Simulation summary

Crystal & Space group & Case & Method & Remark & Result \\
\hline
Zn6S2Se3Te & P3m1 & - & LDA & - & wavenumber of the lowest-lying optical phonon at the Brillouin zone centre (negative if imaginary) 31.21 1/cm \\
RhCo & P$\bar{6}$m2 & +3% equibiaxial strain in (0001), other strain components zero & PET-OMat-S (machine-learned potential) & - & wavenumber of the lowest-lying optical phonon at the Brillouin zone centre (negative if imaginary) 156.1 1/cm \\
Ge3Si5 & Amm2 & +4.5% biaxial strain in the (001) plane & GFN1-xTB (tight binding) & - & wavenumber of the lowest-lying optical phonon at the Brillouin zone centre (negative if imaginary) 69.95 1/cm \\
ScBiAl$_2$O$_6$ & P4/mmm & - & MACE-MPA-0 (machine-learned potential) & - & wavenumber of the lowest-lying optical phonon at the Brillouin zone centre (negative if imaginary) -252.3 1/cm \\
GaBP$_2$ & R3m & ε$_{biax}$ = -1% in the (0001) plane & PBE & - & wavenumber of the lowest-lying optical phonon at the Brillouin zone centre (negative if imaginary) 127.3 1/cm \\
Mg2AsCl & R3m & at 2 GPa & PET-OMAD-S (machine-learned potential) & - & wavenumber of the lowest-lying optical phonon at the Brillouin zone centre (negative if imaginary) 64.64 1/cm \\
GaAl$_2$P$_3$ & Imm2 & - & PBEsol & - & wavenumber of the lowest-lying optical phonon at the Brillouin zone centre (negative if imaginary) 111.9 1/cm; average ε$_∞$ 9.050 \\
fluorite-type Al$_2$Cu & - & - & PET-OMAD-S (machine-learned potential) & - & wavenumber of the lowest-lying optical phonon at the Brillouin zone centre (negative if imaginary) 260.3 1/cm \\
orthorhombic Ag2SO4 & Fddd & - & r2SCAN & - & wavenumber of the lowest-lying optical phonon at the Brillouin zone centre (negative if imaginary) 29.00 1/cm \\
NiHgPb$_4$ & I422 & - & SevenNet-0 (machine-learned potential) & - & wavenumber of the lowest-lying optical phonon at the Brillouin zone centre (negative if imaginary) -41.11 1/cm \\
PdNi$_5$Sn$_2$ & Pmm2 & - & PET-OMat-S (machine-learned potential) & - & wavenumber of the lowest-lying optical phonon at the Brillouin zone centre (negative if imaginary) 89.45 1/cm \\
Ag2S & Fm-3m & on the lattice of Na2S & PBE+D3(BJ) & doubtful & wavenumber of the lowest-lying optical phonon at the Brillouin zone centre (negative if imaginary) -106.5 1/cm \\